ScO$_{2}$ in #12 was studied in HSE06, where its shortest interatomic distance equals 1.424 Å.
YIrZn in P31m was studied in PBEsol, where its a-axis length equals 7.019 Å and its c-axis lattice parameter equals 3.889 Å.
The (110) facet of Co$_{3}$Zn in #123 (7.1 Å thick) was studied in SOGGA, where its net magnetic moment μ equals 1.16 μ_B/atom.
A thin (10$\bar{1}$0)-oriented layer of Ta$_{2}$Fe$_{3}$Co (ca. 12 Å thick, in the ordered crystal's own setting, outermost Fe sites occupied by Mo) was studied in vdW-DF2, where its electronic DOS in a window of about ±0.2 eV centered on the Fermi energy equals 1.295 states/eV per atom, its spin polarization near the Fermi level equals -4.03 % and its largest local magnetic moment (spin contribution) equals 1.381 μ_B.
The (11$\bar{2}$0) facet of In$_{4}$NP$_{3}$ in #156 (4.0 Å thick) was studied in PBEsol, where its valence band maximum below the vacuum level equals 5.44 eV.
A free-standing 2D crystal of HfSn$_{2}$Se$_{6}$ in #162 (number of layers: 2) was studied in PBEsol, where its valence band maximum below the vacuum level equals 6.09 eV.
Within WC, neutral antisite indium on the aluminum sublattice (InAl) (next to 11 Al and 1 In) in InAl$_{8}$ in #139 (27-atom host supercell) (remark: doubtful) is found to have an electronic DOS in a window of about ±0.4 eV centered on the Fermi energy of 0.437 states/eV per atom.
Hf$_{5}$Zn$_{2}$Ga in #139 was studied in LDA, where its electronic DOS in a window of about ±0.4 eV centered on the Fermi energy equals 0.810 states/eV per atom.
Zinc substituting for nitrogen (ZnN) in AgBC$_{4}$N$_{4}$ in #215 (1-in-16 replacement) was studied in LDA (remark: doubtful: it includes the strain energy of another functional's geometry), where its substitution energy equals 5.67 eV.
Within PBE0, La$_{3}$Au$_{3}$As$_{2}$PH$_{3}$ in #146 (remark: doubtful: it includes the strain energy of another functional's geometry) is found to have a mixing energy relative to LaAuAsH and LaAuPH in the P3m1 structure of -2.286 meV atom⁻¹.
Within r2SCAN, Ba$_{3}$MnGe$_{2}$O$_{8}$ in #164 is found to have a largest local magnetic moment (spin contribution) of 4.526 μ_B.
Within HSE06, the (010) facet of V$_{3}$S$_{4}$ in #12 (4.8 Å thick) (remark: not the ground state; doubtful) is found to have a net magnetic moment μ of 0.24 μ_B/atom.